Computed values

compound & space group & functional & shear modulus [GPa] & tensile modulus [GPa] \\
\hline
orthorhombic SrCaSi & Pnma, orthorhombic & r2SCAN & 25 & 61 \\
cubic PtSbTe & P2$_{1}$3, cubic & r²SCAN+rVV10 & 46 & 120 \\